{"compound": "Ca1 Fe1 Ni1 Si2", "space_group": "I-4m2, tetragonal", "system": "(100) facet, d_slab = 9.7 Å", "method": "PBEsol", "surface formation energy [J/m^2]": 1.89}
{"compound": "HfMnSi", "space_group": "Pnma", "system": "As substituting for Si, 25% As", "method": "HSE06", "density of states within about 0.4 eV of the Fermi energy [states/eV per atom]": 0.378, "spin polarization near the Fermi level [%]": -48.74, "total spin magnetic moment of the cell [μ_B]": 11.15, "maximum spin magnetic moment on a single atom [μ_B]": 3.328}
{"compound": "Mo5 Pt2 Ti1", "space_group": "P-4m2, tetragonal", "system": "Nb_Ti defect, substituted fraction x = 1/4", "method": "r2SCAN", "lattice parameter a [angstrom]": 4.993, "c-axis lattice parameter [angstrom]": 5.004, "mean distance between the dopant and its 14 nearest neighbours [angstrom]": 2.922, "ΔV/V (per-atom volumes) [%]": 0.402}
{"compound": "C1 Mo2 N1 Ru2", "space_group": "Pm, monoclinic", "system": "Ru_Mo⁰ defect (next to 2 C and 1 N), 36-atom supercell", "method": "r2SCAN", "density of states within about 0.4 eV of the Fermi energy [states/eV per atom]": 0.601}
{"compound": "LaAuS2", "space_group": "Pbcm", "system": "As substituting for S (5-fold site), 1 in 16", "method": "PBEsol+D3(BJ)", "calculated largest energy gap near the Fermi level [eV]": 0.692, "calculated HOMO-LUMO gap [eV]": 0.000}
{"compound": "Cu1 Ge1 Sr1", "space_group": "P2₁3, cubic", "system": "Pd_Cu defect, substituted fraction x = 1/8", "method": "r2SCAN", "energy of substitution [eV]": -1.00}
{"compound": "Ga2AlAsSb2", "space_group": "Cm", "system": "Ge substituting for Al, 1 in 6", "method": "PBEsol", "remark": "doubtful", "energy of substitution [eV]": 0.86}
{"compound": "ordered VPtS₁.₅Se₂.₅", "space_group": "Cm, monoclinic", "system": "P_S defect (site 2 of 3), substituted fraction x = 1/6", "method": "HSE06+D3(BJ)", "calculated largest energy gap near the Fermi level [eV]": 0.304, "calculated HOMO-LUMO gap [eV]": 0.304, "total spin magnetic moment of the cell [μ_B]": 3, "maximum spin magnetic moment on a single atom [μ_B]": 1.203}
{"compound": "Al1 Ga1 In1 N3", "space_group": "Pmn2₁, orthorhombic", "method": "PET-MAD-S 1.6+D3(BJ) (machine-learned potential)", "longitudinal sound speed in the polycrystalline material [km s⁻¹]": 7.274, "polycrystalline shear wave velocity [km s⁻¹]": 4.039, "Debye characteristic temperature from elastic data [K]": 582.1}
{"compound": "Al1 Ba1 Ca1 Pt1", "space_group": "R3m, rhombohedral", "system": "Au_Pt defect, doped with 14.3% gold", "method": "r2SCAN", "density of states within about 0.4 eV of the Fermi energy [states/eV per atom]": 0.872}
{"compound": "ordered Ba₀.₅Ca₀.₅Au", "space_group": "Fm-3m, cubic", "system": "(110) facet, d_slab = 8.0 Å", "method": "PBEsol", "vacuum work function [eV]": 2.61}
{"compound": "Ti3TaMo8", "space_group": "Immm", "system": "W substituting for Mo (next to 4 Mo, 1 Ta and 3 Ti), 1 in 24", "method": "PBEsol", "energy of substitution [eV]": 0.13}
{"compound": "RbHS", "space_group": "R3m", "system": "(11-20) surface, 10.3 Å film", "method": "MVS", "ionization potential (IP) [eV]": 4.98}
{"compound": "ordered HgSn₀.₅Si₀.₂₅Ge₀.₂₅As₂", "space_group": "Amm2, orthorhombic", "method": "r2SCAN", "E_f [eV/atom]": 0.01}
{"compound": "Al6 As1 P5", "space_group": "C222, orthorhombic", "method": "PET-OMat-S (machine-learned potential)", "E_f [eV/atom]": -0.60}
{"compound": "Co2 Ge3", "space_group": "C2/c, monoclinic", "system": "(010) facet, d_slab = 7.4 Å", "method": "PBEsol", "calculated bandgap [eV]": 0.00}
{"compound": "skippenite (Bi₂Se₂Te)", "space_group": "R-3m, rhombohedral", "system": "Pt_Bi defect, substituted fraction x = 1/14", "method": "r2SCAN+D3(BJ)", "lattice parameter a [angstrom]": 4.208, "c-axis lattice parameter [angstrom]": 29.55, "mean distance between the dopant and its 6 nearest neighbours [angstrom]": 2.674, "ΔV/V (per-atom volumes) [%]": -2.553}
{"compound": "Ge1 La1 Ti1", "space_group": "P4/nmm, tetragonal", "system": "(100) facet, d_slab = 8.2 Å", "method": "r2SCAN", "remark": "doubtful: it includes the strain energy of another functional's geometry", "surface formation energy [J/m^2]": 1.22}
{"compound": "Ge1 Ni7 P2 Sb2", "space_group": "I4/mmm, tetragonal", "system": "In_Ge defect, substituted fraction x = 1/4", "method": "PBEsol", "remark": "doubtful: it relaxed to a cell whose proportions differ from the given one's by over 8%", "density of states within about 0.4 eV of the Fermi energy [states/eV per atom]": 0.413}
{"compound": "Br3 Sn1 Tl1", "space_group": "Cmcm, orthorhombic", "system": "Cl_Br defect (4-fold site), substituted fraction x = 1/18", "method": "PET-OMAD-S (machine-learned potential)", "energy of substitution [eV]": -0.21}
{"compound": "YZn2Ga", "space_group": "P63/mmc", "system": "(10-10) surface, 11.1 Å film", "method": "PBEsol", "density of states within about 0.2 eV of the Fermi energy [states/eV per atom]": 0.357}
{"compound": "Ge7 Nb10", "space_group": "P-31m, trigonal", "system": "V_Nb⁰ defect (site 3 of 3), 34-atom cell, Nb-rich growth conditions", "method": "PET-MAD-S 1.6 (machine-learned potential)", "defect formation enthalpy ΔH_f [eV]": 1.79}
{"compound": "Fe1 Ga1 Mn1 V1", "space_group": "F-43m, cubic", "system": "Ni_Mn defect, substituted fraction x = 1/8", "method": "PBEsol", "lattice parameter a [angstrom]": 5.679, "mean distance between the dopant and its 8 nearest neighbours [angstrom]": 2.480, "ΔV/V (per-atom volumes) [%]": -0.302}
{"compound": "La1 O3 Sc1", "space_group": "P2₁/m, monoclinic", "method": "HSE06", "E_f [eV/atom]": -3.61}
{"compound": "Ga4 Pt6 Sr1", "space_group": "P-6m2, hexagonal", "system": "Cᵢ⁰ defect, 33-atom supercell", "method": "optPBE-vdW", "density of states within about 0.4 eV of the Fermi energy [states/eV per atom]": 0.375}
{"compound": "LiTlZnSe2", "space_group": "C2/m", "system": "(010) surface, 8.3 Å film", "method": "HSE06", "ionization potential (IP) [eV]": 5.45}
{"compound": "La1 O4 Sc2", "space_group": "I4₁/amd, tetragonal", "system": "Mo_Sc defect, substituted fraction x = 1/8", "method": "HSE06", "density of states within about 0.4 eV of the Fermi energy [states/eV per atom]": 0.007, "total spin magnetic moment of the cell [μ_B]": 1, "maximum spin magnetic moment on a single atom [μ_B]": 1.007}
{"compound": "Pt1 Se6 Sn2", "space_group": "P-31m, trigonal", "system": "P_Se defect, substituted fraction x = 1/18", "method": "LDA", "remark": "doubtful: the moment doesn't fit the electron count, so bands are partly filled on this k-mesh", "total spin magnetic moment of the cell [μ_B]": 0.859, "maximum spin magnetic moment on a single atom [μ_B]": 0.153}
{"compound": "As3 La8 N1 P3", "space_group": "R-3m, rhombohedral", "system": "V_La⁰ defect (6-fold site), 30-atom supercell", "method": "PBEsol", "density of states within about 0.4 eV of the Fermi energy [states/eV per atom]": 0.490}
{"compound": "ordered In₀.₂₅Al₀.₇₅N", "space_group": "Pm, monoclinic", "system": "V_N⁰ defect (site 6 of 8), 32-atom supercell", "method": "PBEsol", "remark": "doubtful: the moment doesn't fit the electron count, so bands are partly filled on this k-mesh", "total spin magnetic moment of the cell [μ_B]": 0.657, "maximum spin magnetic moment on a single atom [μ_B]": 0.032}
{"compound": "Au4MgIn7", "space_group": "Fd-3m", "system": "far pair", "method": "PBEsol", "density of states within about 0.4 eV of the Fermi energy [states/eV per atom]": 0.327}
{"compound": "As1 Co5 Cr1", "space_group": "P4/mmm, tetragonal", "system": "Rh_Co defect (12-fold site), substituted fraction x = 1/20", "method": "r2SCAN", "remark": "doubtful", "energy of substitution [eV]": -0.37}